{"formula": "WC-type NbN", "sg": "P-6m2", "xc": "r2SCAN+rVV10", "W_ad on sapphire(0001) (r²SCAN+rVV10) [J/m^2]": 1.42, "wetting ratio W_a/W_c on α-Al₂O₃(0001) from r2SCAN with rVV10 dispersion": 0.22}
{"formula": "CHf2N", "sg": "P4/mmm, no. 123", "xc": "r2SCAN+rVV10", "W_ad on sapphire(0001) (r²SCAN+rVV10) [J/m^2]": 1.51, "wetting ratio W_a/W_c on α-Al₂O₃(0001) from r2SCAN with rVV10 dispersion": 0.36}
{"formula": "SrPdPtBi2", "sg": "P21/m", "xc": "r2SCAN+rVV10", "W_ad on sapphire(0001) (r²SCAN+rVV10) [J/m^2]": 1.22, "γ_int with sapphire(0001) (r²SCAN+rVV10) [J/m^2]": 1.73, "wetting ratio W_a/W_c on α-Al₂O₃(0001) from r2SCAN with rVV10 dispersion": 0.74}